* WReS2Se2 (P-6m2): PBE+D3(BJ) (remark: doubtful: the cell and its end members may not have kept one structure) energy of mixing from WSSe and ReSSe in the P-6m2 structure -29.53 meV/atom